First-principles data

At the PBEsol on HSE06 geometries level, a complex of substitutional silicon on the lanthanum site and substitutional nitrogen on the oxygen site in hexagonal La2O3 (space group P-3m1, No. 164) (charge -1, spin 1/2, on the O site with 4 La at a mean 2.39 Å, about C1 symmetry, nucleus: La with 7 O at 2.32 to 2.79 Å, 3.86 Å from the atom with the most spin) (remark: this charge is never the stable one; the cell is far too small for this state; the isotropic part lacks core polarization) shows an isotropic part of the ¹³⁹La hyperfine tensor of 23.6 MHz and a b(¹³⁹La) (A∥ = a_iso + 2b) of -0.37 MHz.